Simulation summary

## monoclinic CdMn2O3 (Cc), start: HSE06
spin-polarised G0W0 from HSE06 results
margin from the conduction edge up to the lowest empty d level by G0W0 from HSE06: 4.78 eV

## tetragonal Li2Mn2O3 (I-4m2), start: HSE06
spin-polarised G0W0 from HSE06 results
margin from the conduction edge up to the lowest empty d level by G0W0 from HSE06: 2.11 eV

## hexagonal cobalt(I) chloride (P6_3/mmc), start: HSE06
spin-polarised G0W0 from HSE06 results
margin from the conduction edge up to the lowest empty d level by G0W0 from HSE06: 1.66 eV

## Cd2Ni3O5 (R-3m), start: HSE06
spin-polarised G0W0 from HSE06 results
margin from the conduction edge up to the lowest empty d level by G0W0 from HSE06: 2.96 eV

## tetragonal iron orthotantalate (I4_1md)
spin-polarised G0W0 from HSE06 results
margin from the conduction edge up to the lowest empty d level by G0W0 from HSE06: 0.00 eV

## orthorhombic vanadium antimonate (Cmmm), start: HSE06
spin-polarised G0W0 from HSE06 results
margin from the conduction edge up to the lowest empty d level by G0W0 from HSE06: 0.61 eV

## AgCoF3 (R-3), start: HSE06
spin-polarised G0W0 from HSE06 results
margin from the conduction edge up to the lowest empty d level by G0W0 from HSE06: 2.70 eV

## monoclinic CdVF4 (P2_1/c), start: HSE06
spin-polarised G0W0 from HSE06 results
margin from the conduction edge up to the lowest empty d level by G0W0 from HSE06: 3.96 eV

## ZnFeF4 (Cmmm), start: HSE06
spin-polarised G0W0 from HSE06 results
margin from the conduction edge up to the lowest empty d level by G0W0 from HSE06: 2.32 eV

## Ni2InRuO6 (R3), start: HSE06
spin-polarised G0W0 from HSE06 results
margin from the conduction edge up to the lowest empty d level by G0W0 from HSE06: 0.00 eV

## monoclinic NiCr2S4 (C2/m), start: HSE06
spin-polarised G0W0 from HSE06 results
margin from the conduction edge up to the lowest empty d level by G0W0 from HSE06: 0.00 eV

## Ag3Co2F7 (P1), start: HSE06
spin-polarised G0W0 from HSE06 results
margin from the conduction edge up to the lowest empty d level by G0W0 from HSE06: 2.97 eV